Calculated properties

Sb$_{4}$Se$_{3}$ [No. 12], P on the Se site (site 3 of 3), substituted fraction x = 1/18 | r²SCAN+D3(BJ) | substitutional energy: 0.8 eV